Calculated properties

We ran r2SCAN+rVV10 on RbTlNbBr$_6$ (No. 15) and found that its Nb local moment is 0.71 μ_B. We ran DFT-r2SCAN on YRu$_2$GaC (No. 63) and found that its Ru local moment is 0.10 μ_B. We ran DFT-r2SCAN on EuPd$_3$S$_4$ (No. 223) and found that its Eu local moment is 6.53 μ_B. When Ni$_2$Ir (No. 12) is calculated with DFT-r2SCAN, the Ir local moment is 0.72 μ_B. When KCaPuF$_6$ (No. 163) is calculated with r2SCAN+U, the Pu local moment is 4.39 μ_B. We ran r2SCAN+U on Fr3NpCl6 (C2/m) and found that its Np local moment is 3.70 μ_B. When EuInF$_6$ (No. 225) is calculated with DFT-r2SCAN, the Eu local moment is 5.87 μ_B. We ran DFT-r2SCAN on Zr$_3$TaCo$_8$ (No. 160) and found that its Ta local moment is -0.11 μ_B. We ran DFT-r2SCAN on La$_6$CoGe$_2$S$_{14}$ (No. 143) and found that its Co local moment is 2.51 μ_B. When filled skutterudite LaFe$_4$As$_{12}$ (No. 204) is calculated with DFT-r2SCAN, the La local moment is -0.07 μ_B and the Fe local moment is 0.37 μ_B. When CsMoCl$_6$ (No. 160) is calculated with r2SCAN+U+rVV10, the Mo local moment is 0.77 μ_B. We ran DFT-r2SCAN on Hf$_6$CrBi$_2$ (No. 189) and found that its Cr local moment is 2.38 μ_B. We ran DFT-r2SCAN on Ti$_2$TaMn$_3$ (No. 123) and found that its Ti local moment is -0.55 μ_B and its Ta local moment is -0.17 μ_B. When CsPdScCl$_6$ (No. 149) is calculated with r2SCAN+rVV10, the Pd local moment is 1.25 μ_B and the Cl local moment is 0.10 μ_B. We ran DFT-r2SCAN on CaFe5Si3 (Cmcm) and found that its Ca local moment is -0.05 μ_B. When TlPbNpCl6 (P-31c) is calculated with r2SCAN+rVV10, the Np local moment is 3.69 μ_B. We ran r2SCAN+rVV10 on C$_{24}$H$_{24}$FeN$_6$O$_2$S$_2$ (No. 2) and found that its Fe local moment is 3.47 μ_B. We ran r2SCAN+rVV10 on the rubidium scandium uranium selenide Rb3Sc3USe8 (#166) and found that its U local moment is 1.95 μ_B. We ran r2SCAN+U on Fr$_2$NaCeF$_6$ (No. 225) and found that its Ce local moment is 0.93 μ_B. When CrPa$_2$O$_7$ (No. 166) is calculated with DFT-r2SCAN, the Cr local moment is 2.09 μ_B. We ran DFT-r2SCAN on ScCoIn (No. 63) and found that its Sc local moment is -0.17 μ_B and its Co local moment is 1.52 μ_B. When RbRu(NH$_3$)$_6$(ClO$_4$)$_2$Cl$_2$ (No. 148) is calculated with r2SCAN+rVV10, the Ru local moment is 0.71 μ_B. When Ni$_3$CoSe$_2$S$_2$ (No. 35) is calculated with DFT-r2SCAN, the Co local moment is 1.56 μ_B. We ran DFT-r2SCAN on the rubidium potassium palladium fluoride RbK2PdF6 (#14) and found that its Pd local moment is 0.61 μ_B. We ran DFT-r2SCAN on AcPtGeO6 (P312) and found that its Pt local moment is 0.31 μ_B. When CaEuNCl (No. 160) is calculated with DFT-r2SCAN, the Eu local moment is 6.65 μ_B and the N local moment is -0.11 μ_B. When UPuFeRu (F-43m) is calculated with DFT-r2SCAN, the U local moment is 0.96 μ_B, the Pu local moment is 4.42 μ_B, the Fe local moment is -2.83 μ_B and the Ru local moment is -0.62 μ_B. When Rb$_6$IrF$_{12}$ (No. 148) is calculated with DFT-r2SCAN, the Ir local moment is 0.95 μ_B. When Mn2TiSn (Fm-3m) is calculated with DFT-r2SCAN, the Mn local moment is 3.47 μ_B, the Ti local moment is -1.39 μ_B and the Sn local moment is -0.04 μ_B. When V6MoRu5 (Cmmm) is calculated with DFT-r2SCAN, the Mo local moment is -0.33 μ_B. We ran DFT-r2SCAN on Sc3Bi (I4/mmm) and found that its Bi local moment is -0.03 μ_B. We ran DFT-r2SCAN on Y$_2$CuSi (No. 11) and found that its Si local moment is -0.03 μ_B.